Simulation summary

DFT (r2SCAN) predicts that the (110) face of EuAsO4 [I41/amd] (terminated by 2 O, with EuAs beneath, from the bulk band edges) has an ionisation energy of 7.8 eV.
hybrid DFT (HSE06) gives the (010) face of KCdGeAs2 [P-1] (Cd-terminated, with 2 As beneath, from the bulk band edges) an ionisation energy of 4.0 eV.